Computed values

Calculations on MgGaAlSe4 (I-4) (at 4 GPa) with r²SCAN+D4 yield a volume of 23.2 Å^3/atom.